Simulation summary

Formula	Symmetry	System	Theory	Remark	Result
SiC	No. 186	interstitial Cu at the (3,1) single Shockley stacking fault on the (0001) plane, 4H polytype, Zhdanov numbers counted towards the Si face, charge +1, relative to its lowest site in the bulk on the polar fault's lower-energy side	PBEsol on rescaled r²SCAN geometries (VASP)	not checked against measurements; uncertain by about 0.005 eV from the potential step across the fault	defect site energy at a distance of 2.2 Å from the central plane of the fault in the anion-face direction (coordination: 4 C) 0.010 eV
Ge	No. 227	interstitial Na atom at a coherent twin interface on the (111) plane, charge +1, relative to its lowest site in the bulk	HSE06 on r²SCAN geometries (VASP)	not checked against measurements	site energy at 0.0 Å from the fault center with 6 Ge neighbors -0.542 eV
GaAs	F-43m	Te on As's site at the extrinsic stacking fault on (111), charge +1, relative to its site in the bulk on the polar fault's lower-energy side	r²SCAN (VASP)	not checked against measurements; uncertain by about 0.005 eV from the potential step across the fault	relative energy of the site with local cubic stacking 1.2 Å from the fault midplane on the cation-face side -0.015 eV; segregation energy E_seg (negative if favourable) in locally hexagonal stacking, 2.0 Å from the fault centre on the anion-face side -0.035 eV; site energy at 4.5 Å from the fault center toward the cation face (hexagonal stacking) -0.035 eV; relative energy of the site in a cubic-stacked layer 5.3 Å from the fault centre towards the anion-terminated face -0.012 eV; relative energy of the site in a cubic-stacked layer 8.6 Å from the fault centre towards the anion-terminated face 0.003 eV